First-principles data

BBa₂Ge₂Ir₂ [C2/m, #12], neutral B-on-Ir antisite defect, cell size N_atoms = 28 by PBEsol -> density of states within about 0.4 eV of the Fermi energy 0.352 states/eV per atom